DFT results

## fluorosilicate glass (SiOF) with 7% F (modelled as Si36F8O68), reaction Si-O + H2 → Si-H + H-O of one molecule with one Si-O bond, at one 1.63 Å bond picked for a low product, with the attacked Si bonded to 4 O, and the leaving O to 2 Si at an angle of 123° to the bond
r2SCAN on r2SCAN+rVV10 geometries results
remark: the same calculation in r2SCAN+rVV10 missed its lab check on reaction energies; the glass is a bond-switching model
reaction energy (from the free gas and the empty glass, negative if favourable): 0.83 eV

## elementary step Ru(cyclo[CH₂CHCHCHCHCH])(C₆H₆)(ads) → Ru(C₆H₆)(ads) + cyclo[CH₂CHCHCHCHCH](ads) on the Ru(101̄1) surface
rev-vdW-DF2 results
remark: this method puts whole depositions too far uphill
reaction energy (each species adsorbed separately): -0.17 eV

## W(110)-(2×1)-O (0.5 ML, threefold hollow sites), reaction HfCp(NMe2)3 → C11H22HfN3* + H* (by C-H scission, on the surface's metal atoms; HfCp(NMe2)3 = (cyclopentadienyl)tris(dimethylamido)hafnium), simulation cell cross-section 1.13 nm²
r2SCAN+rVV10 results
remark: not checked against measurements
reaction energy (from the separated reactants to the adsorbed products): -2.17 eV

## surface step CH₃CHCH₂* + O* → CH₂CHCH₂* + OH* on the (111) face of copper
rev-vdW-DF2 results
remark: not checked against measurements
reaction energy (each species adsorbed separately): -0.23 eV

## the reaction Mo((CH3)3CN)2(N(CH3)2)2* → Mo((CH3)3CN)2(N(CH3)2)* + N(CH3)2* on Si-terminated Mo3Si(110)
optB88-vdW//rev-vdW-DF2 results
remark: this method puts whole depositions too far uphill
reaction energy (each species adsorbed separately): -0.71 eV

## Si(001)-(2×1):H surface, apart from the reacting sites, reaction Cl* + H* → HCl(g) (recombinative desorption) at facing atoms of two dimer rows (Ge-Cl and Ge-H), periodic surface cell, 2.36 nm²
r2SCAN+rVV10 results
remark: not checked against measurements; a state with two lone dangling bonds may have a lower, spin-polarized form
reaction energy (to the separated products): 2.44 eV

## Mo(110) with its terrace covered by 0.9 O per nm², etch step *MoO + *O → MoO2(g) (the Mo is an adatom, and takes O from the terrace), 1.12 nm^2 surface supercell
r2SCAN+rVV10 results
remark: not checked against measurements; other bonds change too; the open-shell product is less sure
reaction energy (to the separated products): 6.63 eV
desorption energy of the gaseous product: 6.52 eV
desorption energy of the gaseous product (from its lowest adsorbed form found): 6.63 eV

## δ-Ni₂Si(100) (axes b < a < c), Ni-terminated: cyclo[C(CH₂CH₃)(SiH)CHCHCHCH]* → cyclo[C(CH₂CH₃)(Si)CHCHCHCH]* + H*
rev-vdW-DF2 results
remark: not checked against measurements
reaction energy (each species adsorbed separately): -0.18 eV

## the reaction NH3* + F* → NH2* + HF* on Rh(211)
RPBE//rev-vdW-DF2 results
remark: not checked against measurements
reaction energy (each species adsorbed separately): 0.27 eV

## non-crystalline SiBCN with 8 atom % H (represented by Si₂₈B₂₄N₅₄C₈H₁₀), reaction B-C + H2O → B-OH + H-C of one molecule with one B-C bond, local environment of one bond selected as typical: 1.55 Å long, 2 N and 1 C on the attacked B, 2 B and 2 Si on the outgoing C, whose other bonds lie at 99°, 111° and 118° to it
PBE0-D3(BJ) on r2SCAN+rVV10 geometries results
remark: the same calculation in r2SCAN+rVV10 missed its lab check on reaction energies; the glass is a bond-switching model; this glass's gap and easiest reactions may be those of defects
reaction energy (from the free gas and the empty glass, negative if favourable): -0.09 eV

## a-Si₃N₄ slab terminated by NH₂ (4.3 nm⁻²) and NH (4.3 nm⁻²), reaction [C2F3O2]* + HfCp(NMe2)3 → NMe2* + [C2F3O2]Hf(C5H5)(NMe2)2 (HfCp(NMe2)3 = (cyclopentadienyl)tris(dimethylamido)hafnium) at a full inhibitor layer of CF3COOH (bound by CF3COOH + NH2* → C2O2F3* + NH3; 3.4 per nm²), less one molecule per cell,, simulation cell cross-section 1.16 nm²
r2SCAN+rVV10 results
remark: not checked against measurements; its edge-sharing tetrahedra may be unusually reactive; one patch of a glass that a learned potential made; the slab has a lower form
reaction energy (from the separated reactants to the adsorbed products): -1.41 eV
reaction energy (from the separated reactants to the separated products): -0.65 eV

## amorphous HfO₂ film surface with an areal OH density of 6.7/nm², reaction O-H* + HfCl4 → O-HfCl3* + HCl at a full inhibitor layer of butylamine (bound by BuNH2 + OH* → C4H10N* + H2O; 4.2 per nm²), less one molecule per cell,, simulation cell cross-section 1.19 nm²
optB88-vdW//r2SCAN+rVV10 results
remark: not checked against measurements; one patch of a glass that a learned potential made; the separated products may be too high
reaction energy (from the separated reactants to the separated products): -0.99 eV

## bare α-Al2O3(0001), reaction HfCl3* → HfCl2* + Cl* (further dissociation; following HfCl4 → HfCl3* + Cl*; the grafted Hf is bonded to three O of the surface), 1.37 nm² cell
RPBE//r2SCAN+rVV10 results
remark: not checked against measurements; the initial surface has a lower form
reaction energy: 0.51 eV
reaction energy (to the product, at the best site found): -1.16 eV

## AlH(CH₃)₂(ads) + TiCl₄(ads) → AlH(CH₃)₂Cl(ads) + TiCl₃(ads) on Al-terminated γ-TiAl(110)
optB88-vdW//rev-vdW-DF2 results
remark: this method puts whole depositions too far uphill; a bond is so stretched that an adsorbate may be little more than its pieces
reaction energy (each species adsorbed separately): 0.37 eV

## the reaction Al(CH3)3* + RhCl(PF3)2* → Al(CH3)3Cl* + Rh(PF3)2* on Al/Rh-terminated RhAl(110)
RPBE//rev-vdW-DF2 results
remark: this method puts whole depositions too far uphill; a pose with a barely broken bond is lower
reaction energy (each species adsorbed separately): -0.29 eV

## reaction AlH2(Me-amd)* → AlH(Me-amd)* + H* on Ir(111), Me-amd: N,N'-dimethylacetamidinate
r2SCAN+rVV10//rev-vdW-DF2 results
remark: this method puts whole depositions too far uphill; a bond is so stretched that an adsorbate may be little more than its pieces
reaction energy (each species adsorbed separately): 0.01 eV